Simulation summary

Compound; Case; Method; Remark; Result
amorphous In-Ga oxide (In:Ga = 2:1); O atom (bonded to 4 In at 2.13 to 2.32 Å) (the lower in coupling of 2 such), defect-free, quenched sample 3; HSE06 on r2SCAN geometries; "such values missed their lab check; a learned potential made the glass"; ¹⁷O quadrupole coupling constant (C_Q) 2.20 MHz
a-Ga-Zn-O (cation ratio Ga:Zn = 5:1); "O atom (neighbours Ga at 1.81 Å (which has 4 O), Ga at 1.89 Å (5 O), Ga at 1.96 Å (5 O); 2.74 Å from the defect) at an O vacancy holding one H (charge +1; as H on metal; the missing O was bonded to 3 Ga; nearest metals Ga at 1.9 Å, Ga at 2.0 Å, Ga at 2.1 Å, Ga at 3.0 Å and Ga at 3.5 Å)"; HSE06 on r2SCAN geometries; "such values missed their lab check; a learned potential made the glass"; "¹⁷O quadrupole coupling constant (C_Q) 4.43 MHz; quadrupolar asymmetry 0.33"
amorphous In-Ga-Zn oxide (In:Ga:Zn = 3:1:1); "O atom (bonded to 3 In; to 4 In without the defect; 3.92 Å from the defect) at an O vacancy with one H 2.7 Å away (charge -1; as H on metal; the missing O was bonded to 2 In and 1 Ga; the metals nearest to the vacant site are In at 1.5 Å, Ga at 1.7 Å, In at 2.9 Å, Zn at 3.2 Å and In at 3.3 Å)"; LAK on r2SCAN geometries; "such values missed their lab check; a learned potential made the glass; metals trap two of the electrons, and in HSE06 such forms are almost never as stable as charge +1; includes a lasting rearrangement of the glass"; ¹⁷O quadrupole coupling constant (C_Q) 3.44 MHz
a-In-Ga-O (cation ratio In:Ga = 3:1); "O atom (bonded to 3 In and 1 Ga; 2.73 Å from the defect) at two interstitial H from a split H2 (charge 0; as one H on metal and a hydroxyl; the metals nearest to either H are In at 1.9 Å, In at 2.4 Å, Ga at 2.4 Å, In at 2.5 Å and In at 2.9 Å)"; r2SCAN; "such values missed their lab check; a learned potential made the glass"; "¹⁷O quadrupole coupling constant (C_Q) -2.30 MHz; quadrupolar asymmetry 0.13"
amorphous In-Ga-Zn oxide (In:Ga:Zn = 2:3:1); "O atom (bonded to 1 In and 2 Ga; to 2 In and 1 Ga without the defect; 2.40 Å from the defect) at interstitial H (charge -1; as H on metal; nearest metals Zn at 1.7 Å, Ga at 2.0 Å, In at 2.2 Å, In at 2.3 Å and Zn at 2.9 Å)"; HSE06 on r2SCAN geometries; "such values missed their lab check; a learned potential made the glass; usually not the lowest form at this charge"; ¹⁷O quadrupole coupling constant (C_Q) -4.01 MHz
amorphous In-Ga oxide (In:Ga = 1:5); "O atom (bonded to 1 In and 2 Ga; to 2 In and 1 Ga without the defect; 3.46 Å from the defect) at interstitial H (charge -1; as a hydroxyl; nearest metals Ga at 2.4 Å, In at 2.6 Å, Ga at 2.6 Å, Ga at 2.9 Å and In at 3.2 Å)"; LAK on r2SCAN geometries; "such values missed their lab check; a learned potential made the glass; metals trap two of the electrons, and in HSE06 such forms are almost never as stable as charge +1; includes a lasting rearrangement of the glass"; ¹⁷O quadrupole coupling constant (C_Q) 3.33 MHz
amorphous 3:1:2 indium-gallium-zinc oxide; "O atom (neighbours Ga at 1.83 Å (which has 4 O), Ga at 1.96 Å (4 O), In at 2.16 Å (4 O); 2.37 Å from the defect) at interstitial H (charge -1; as H on metal; nearest metals Ga at 1.7 Å, In at 1.9 Å, In at 2.3 Å, Zn at 3.2 Å and Ga at 3.5 Å)"; r2SCAN; "such values missed their lab check; a learned potential made the glass; usually not the lowest form at this charge"; "¹⁷O quadrupole coupling constant (C_Q) 4.58 MHz; quadrupolar asymmetry 0.34"
amorphous 1:4:1 indium-gallium-zinc oxide; "O atom (bonded to 1 In and 2 Ga; 3.41 Å from the defect) at an O vacancy (charge +2; the missing O was bonded to 2 In and 1 Ga; nearest metals In at 2.3 Å, Ga at 2.7 Å, In at 2.8 Å, Ga at 3.1 Å and Ga at 3.3 Å)"; r2SCAN; "such values missed their lab check; a learned potential made the glass"; "¹⁷O quadrupole coupling constant (C_Q) 5.73 MHz; quadrupolar asymmetry 0.67"
amorphous In-Ga-Zn oxide (In:Ga:Zn = 2:1:2); "O atom (bonded to 2 In and 1 Ga; 3.57 Å from the defect) at interstitial H (charge +1; as a hydroxyl; nearest metals In at 2.5 Å, In at 2.5 Å, In at 2.7 Å, Zn at 3.0 Å and In at 3.3 Å)"; LAK on r2SCAN geometries; "such values missed their lab check; a learned potential made the glass"; ¹⁷O quadrupole coupling constant (C_Q) 4.51 MHz
a-In-Ga-O (cation ratio In:Ga = 1:2); "O atom (bonded to 1 In and 2 Ga; 3.54 Å from the defect) at an O vacancy (charge 0; the missing O was bonded to 2 In and 1 Ga; nearest metals In at 1.8 Å, Ga at 1.8 Å, In at 2.5 Å, Ga at 3.6 Å and Ga at 3.6 Å)"; r2SCAN; "such values missed their lab check; a learned potential made the glass"; "¹⁷O quadrupole coupling constant (C_Q) 4.90 MHz; quadrupolar asymmetry 0.35"
amorphous In-Zn oxide (In:Zn = 1:2); "O atom (of a hydroxyl; neighbours Zn at 1.99 Å (which has 3 O), In at 2.17 Å (6 O), In at 2.30 Å (6 O); H at 1.025 Å; 1.03 Å from the defect) at interstitial H (charge -1; as a hydroxyl; nearest metals Zn at 2.3 Å, Zn at 2.5 Å, In at 2.6 Å, In at 2.6 Å and In at 2.8 Å)"; LAK on r2SCAN geometries; "such values missed their lab check; a learned potential made the glass; it may ionize in a larger cell; metals trap two of the electrons, and in HSE06 such forms are almost never as stable as charge +1; includes a lasting rearrangement of the glass"; "¹⁷O quadrupole coupling constant (C_Q) -3.26 MHz; quadrupolar asymmetry 0.24"
low-density amorphous InGaZnO₄ (4.75 g/cm³); "O atom (neighbours In at 2.08 Å (which has 4 O), In at 2.10 Å (4 O), In at 2.17 Å (5 O); 2.58 Å from the defect) at an O vacancy holding one H (charge +1; as H on metal; the missing O was bonded to 2 In and 1 Ga; nearest metals Ga at 1.7 Å, In at 2.2 Å, In at 2.3 Å, Ga at 3.0 Å and Zn at 3.1 Å)"; r2SCAN; "such values missed their lab check; a learned potential made the glass"; "¹⁷O quadrupole coupling constant (C_Q) 5.64 MHz; quadrupolar asymmetry 0.07"
a-Ga-Zn-O (cation ratio Ga:Zn = 2:1); "O atom (bonded to 2 Ga and 2 Zn; 2.98 Å from the defect) at an O vacancy holding one H (charge -1; as H on metal; the missing O was bonded to 3 Ga; nearest metals Ga at 1.2 Å, Ga at 1.8 Å, Ga at 2.8 Å, Ga at 2.9 Å and Zn at 3.5 Å)"; r2SCAN; "such values missed their lab check; a learned potential made the glass; metals trap two of the electrons"; "¹⁷O quadrupole coupling constant (C_Q) 2.10 MHz; quadrupolar asymmetry 0.75"
a-In-Ga-O (cation ratio In:Ga = 1:1); "O atom (neighbours Ga at 1.85 Å (which has 5 O), In at 2.19 Å (3 O), In at 2.27 Å (5 O), In at 2.33 Å (6 O); 2.75 Å from the defect) at an O vacancy holding one H (charge +1; as H on metal; the missing O was bonded to 3 In and 1 Ga; nearest metals In at 2.5 Å, In at 2.5 Å, In at 2.7 Å, Ga at 2.7 Å and In at 3.0 Å)"; HSE06 on r2SCAN geometries; "such values missed their lab check; a learned potential made the glass; includes a lasting rearrangement of the glass"; "¹⁷O quadrupole coupling constant (C_Q) 2.51 MHz; quadrupolar asymmetry 0.88"
a-Ga-Zn-O (cation ratio Ga:Zn = 1:1); "O atom (bonded to 1 Ga and 2 Zn; 3.05 Å from the defect) at an O vacancy with one H 4.0 Å away (charge -1; as H on metal; the missing O was bonded to 2 Ga and 2 Zn; the metals nearest to the vacant site are Ga at 1.3 Å, Zn at 1.8 Å, Zn at 2.1 Å, Zn at 3.2 Å and Zn at 3.4 Å)"; LAK on r2SCAN geometries; "such values missed their lab check; a learned potential made the glass; metals trap two of the electrons"; ¹⁷O quadrupole coupling constant (C_Q) 4.34 MHz
Ga₂O₃ with an amorphous structure; "O atom (bonded to 3 Ga; 3.85 Å from the defect) (the higher in coupling of 2 such) at an O vacancy (charge +2; the missing O was bonded to 3 Ga; nearest metals Ga at 1.7 Å, Ga at 2.1 Å, Ga at 2.8 Å, Ga at 3.1 Å and Ga at 3.6 Å)"; HSE06 on r2SCAN geometries; "such values missed their lab check; a learned potential made the glass; includes a lasting rearrangement of the glass"; ¹⁷O quadrupole coupling constant (C_Q) 5.52 MHz